With r²SCAN, we obtain for Hg₄Zn₄Se₇Te [P3m1, no. 156] a volume of 26.8 Å3/atom.

Calculations on CdIrNiGa [F4̄3m, no. 216] with HSEsol yield a volume of 14.2 Å3/atom.

Calculations on NbNi₂ [Fd3̄m, no. 227] (-1.6% biaxial strain in the (001) plane) with r²SCAN yield a volume of 12.5 Å3/atom.

Calculations on Sr₂Pb₂Mg₂P₂BiSb [Cm, no. 8] with PET-MAD-S 1.6 (machine-learned potential) yield a volume of 29.2 Å3/atom.

With GGA-PBEsol, we obtain for Co2O3 [Ia-3] a volume of 8.6 Å3/atom.

With PBEsol0, we obtain for BeZnSeTe [R3m] a volume of 22.0 Å3/atom.

Calculations on TlSe-type InGaSe₂ (at 0.5 GPa) with r²SCAN yield a volume of 25.7 Å3/atom.

Calculations on Cd₃SSe₂ [P3m1, no. 156] with r²SCAN yield a volume of 27.7 Å3/atom.